Calculated properties

orthorhombic Ni₃FeMn₄Ge₄ (#44) was studied in DFT-r2SCAN (remark: doubtful), where its energy of mixing from MnFeGe and MnNiGe in the P63/mmc structure equals -3.054 meV/atom.